{"formula": "double perovskite calcium orthotellurate", "case": "gap: HSE06, wavelength: 589, thickness: 500", "xc": "r2SCAN with independent particles and HSE06's gap, at long wavelengths", "independent-particle refractive index in the long-wavelength limit": 1.82, "Δn(ω→0) in the IPA": 0.017}